Simulation summary

Formula	Space group	Case	Theory	Substitutional energy [eV]
RuIr3	P4/mmm	Pd substituting for Ir (next to 8 Ir and 4 Ru), 1 in 24	PET-OMat-S (machine-learned potential)	0.58